Q: What does rev-vdW-DF2 give for CH₃CH₂OH on Ni(111) (remark: this method missed its lab check on binding energies)?
A: The Gibbs free energy change on adsorption (harmonic) at 200 °C and 10 Pa is 0.55 eV, the Gibbs free energy change on adsorption (harmonic) at 300 °C and 10 Pa is 0.79 eV and the Gibbs free energy change on adsorption (harmonic) at 400 °C and 10 Pa is 1.02 eV.

Task: estimate the transition-state theory on r²SCAN+rVV10 result for the reaction Hf(NMe2)4 → Hf(NMe2)3* + NMe2* (Hf(NMe2)4 = tetrakis(dimethylamido)hafnium) at a full inhibitor layer of acetic acid (bound by AcOH + OH* → C2H3O2* + H2O; 4.1 per nm²), less one molecule per cell, on amorphous MoO₃ with an OH density of 4.1 nm⁻², as a model of native Mo oxide (10 Pa gas pressure, 1.46 nm² cell) (remark: not checked against measurements; a structure isn't fully relaxed; from a constrained structure, not a true saddle; its electronic state is in doubt; one patch of a glass that a learned potential made; other bonds change too; the product can fall back, so it assumes a further step that takes 1 s; the reference layer relaxed to a lower form; with estimated vibrations).
Answer: log10(net TOF / s⁻¹) at 150 °C, without competing reactions 0.7, log10(net TOF / s⁻¹) at 250 °C, without competing reactions 0.5 and log10(net TOF / s⁻¹) at 350 °C, without competing reactions -1.8

Task: estimate the transition-state theory on rev-vdW-DF2//r²SCAN+rVV10 result for H2O adsorbed on a full inhibitor layer of acetylacetone (enol) (bound by Hacac + OH* → C5H7O2* + H2O; 3.0 per nm²) on hydroxylated m-ZrO₂(-111) slab carrying 4.5 bridging OH per nm² (10 Pa gas pressure, 1.33 nm² cell) (remark: r2SCAN+rVV10 missed its lab check on layers' densities and losses).
Answer: log10(equilibrium coverage) of the molecularly adsorbed species at 250 °C, as a fraction of sites and with reactions neglected -6.0

Task: estimate the r²SCAN with HSE06 band edges result for a sodium-on-germanium substitution in zinc-blende GeSi (optimal growth conditions for doping, Na at -0.42 eV and Ge at 0 eV on a chemical-potential scale where the pure elements are 0) (remark: not converged with the cell's size; not checked against measurements).
Answer: ΔEf(q = -1) with the Fermi energy at the VBM 5.00 eV, ΔEf(q = -2) with the Fermi energy at the VBM 5.79 eV, ΔEf(q = -3) with the Fermi energy at the VBM 7.00 eV and formation energy for EF in the middle of the band gap 4.46 eV